First-principles data

Within r²SCAN+SOC, the Mg-Zr-Zn compound MgZrZn (No. 129) is found to have a formation energy of -0.14 eV per atom.
TiTlAuAg2S4 (No. 111) was studied in mBEEF, where its volume equals 26.0 Å³ per atom.
Within r²SCAN+SOC, Cu3Au-type CdPt3 (+1.6% biaxial strain in the (001) plane) is found to have a volume of 16.2 Å³ per atom.
Within r2SCAN meta-GGA, the Ta-Co-Rh compound Ta3Co3Rh2 (No. 38) is found to have a mean distance from Co to its 12 nearest neighbours of 2.700 Å.
Au2HgSiTe4 (I-42m) was studied in GGA-PBEsol, where its formation energy equals -0.02 eV per atom.
Within GGA-PBEsol, the Mg-Y-Au-Cu compound MgYAuCu (No. 216) is found to have a formation energy of -0.48 eV per atom.
Ti2Al (P63/mmc) was studied in r²SCAN+D3(BJ), where its formation energy equals -0.36 eV per atom.
SrBaLiO6I (No. 146) was studied in r2SCAN meta-GGA (remark: doubtful), where its mean electron effective mass equals 0.62 electron masses.
B4PAsSb2 (No. 121) (+3% biaxial strain in the (001) plane, other dimensions held) was studied in HSE06 hybrid DFT, where its calculated smallest direct gap equals 1.334 eV.
SnMg2SiN4 (No. 121) (-4.5% uniaxial strain along [100], other dimensions held) was studied in r2SCAN meta-GGA, where its lowest optical phonon at the zone centre (negative if imaginary) equals 202.8 cm⁻¹, its mean electronic relative permittivity equals 4.812 and its long-wavelength refractive index (mean over directions) equals 2.194.
In2GaAlTe4 (C2) was studied in PET-MAD-S 1.6 (machine-learned potential), where its lowest optical phonon at the zone centre (negative if imaginary) equals 29.63 cm⁻¹.
Within r2SCAN meta-GGA, LaInCu2O4 (P2/m) is found to have a density of 5.804 g/cm³, a mean distance to the nearest neighbour of 1.932 Å, a mean distance from La to its 6 nearest neighbours of 2.418 Å and a mean distance from In to its 6 nearest neighbours of 2.230 Å.
Within PET-OMAD-S (machine-learned potential), the calcium magnesium hydride CaMg2H6 (No. 123) is found to have a bulk modulus of 44 GPa.
Within r2SCAN meta-GGA, Cs2K3NaH4F2 (C2) (+0.5% biaxial strain in the (001) plane) (remark: without LO-TO splitting) is found to have a highest zone-center phonon frequency of 891 cm⁻¹.
Within GGA-PBEsol, Ga4In3P6As (No. 160) (+3% biaxial strain in the (0001) plane, other dimensions held) is found to have a lowest optical phonon at the zone centre (negative if imaginary) of 34.98 cm⁻¹.
Within HSE06 hybrid DFT, Lu5YO9 (P3m1) (on the lattice of La5YO9) is found to have a calculated smallest direct gap of 4.277 eV.
Within DFT-LDA, the tantalum rhenium silicide TaReSi (No. 189) is found to have a formation energy of -0.50 eV per atom.
Al3GaBAs5 (No. 160) (-1.5% biaxial strain in the (0001) plane) was studied in r2SCAN meta-GGA, where its volume equals 20.6 Å³ per atom.
Within HSE06 hybrid DFT, CaReBr5Cl (P1) (on the lattice of CaMnBr5Cl) is found to have a largest spin moment on one atom of 2.142 μB.
the Sr-Bi compound SrBi5 (No. 12) was studied in HSE06 hybrid DFT, where its volume equals 33.4 Å³ per atom.
PtNiIrAl3 (P4mm) was studied in r2SCAN meta-GGA, where its density of states within about 0.4 eV of the Fermi level equals 0.314 states/eV per atom and its highest zone-centre vibration of the computed cell equals 404.1 cm⁻¹.
Within r2SCAN meta-GGA, WVCN (No. 166) is found to have a volume of 9.7 Å³ per atom.
the strontium platinum oxide SrPtO3 (No. 63) was studied in GGA-PBEsol, where its volume equals 12.3 Å³ per atom.
the Zr-Sc-Ag compound Zr3ScAg4 (No. 107) was studied in GGA-PBEsol, where its volume equals 19.3 Å³ per atom.
Within DFT-LDA, the titanium aluminum oxide TiAlO3 (No. 148) (remark: doubtful: it includes the strain energy of another functional's geometry) is found to have a formation energy of -3.26 eV per atom.
AlLi2BS4 (No. 82) was studied in DD-RSH-CAM, where its calculated band gap equals 4.82 eV.
the tin tantalum carbide Sn3TaC (No. 221) was studied in HSE06 hybrid DFT, where its volume equals 19.6 Å³ per atom.
the Li-Sc-Pt-Sn compound LiScPtSn (No. 216) was studied in vdW-DF (remark: doubtful: it includes the strain energy of another functional's geometry), where its formation energy equals -0.85 eV per atom.
Within SevenNet-0 (machine-learned potential), the ruthenium copper nickel phosphide Ru4Cu3NiP4 (No. 215) (remark: without LO-TO splitting) is found to have a highest zone-center phonon frequency of 352 cm⁻¹.
Within PET-OMat-S (machine-learned potential), Ga4Se2TeS3 (P1) is found to have a formation energy of -0.55 eV per atom.
Within PET-MAD-S 1.6 (machine-learned potential), the Zr-Mo-Ir compound Zr2Mo3Ir (No. 166) (+3% shear strain between [11-20] and [1-100]) is found to have a lowest optical phonon at the zone centre (negative if imaginary) of 86.77 cm⁻¹.
Within MACE-MPA-0 (machine-learned potential), the tantalum hafnium carbide TaHf3C4 (No. 221) is found to have a bulk modulus of 309 GPa.